According to harmonic transition-state theory on optB88-vdW//rev-vdW-DF2, the reaction Ru(C6H6)(chd)* → Ru(C6H6)* + chd* on Ru(10-15) precovered with 11.8 H per nm² (1.69 nm² cell, chd: 1,3-cyclohexadiene) (remark: the same calculation in rev-vdW-DF2 missed its lab check on clean surfaces' barriers; DFT didn't follow the whole path; may be too fast, as any rise to the separated fragments isn't counted) has a log10 of the reaction probability per collision from the gas (300 °C, if the layer doesn't block it) of 0.0.